Computed values

| compound | case | method | remark | Ga 1s binding energy shift in the initial-state approximation, relative to the Ga mean in the pristine film [eV] | initial-state gallium 1s core-electron binding energy minus that of the same atom without the defect [eV] |
|---|---|---|---|---|---|
| amorphous In-Ga mixed oxide with a molar In-to-Ga ratio of 1:2 | Ga atom (bonded to 5 O; 3.92 Å from the defect) (the higher in shift of 2 such) at an O vacancy holding one H (charge +1; as H on metal; the missing O was bonded to 3 In and 1 Ga; nearest metals Ga at 1.9 Å, In at 2.1 Å, In at 2.3 Å, In at 2.7 Å and In at 3.6 Å) | DFT-r2SCAN | not checked against measurements; a learned potential made the glass; without the cell's charged background, about 0.2 eV higher per unit of positive charge; with the core hole its sign may differ | 0.20 | 0.09 |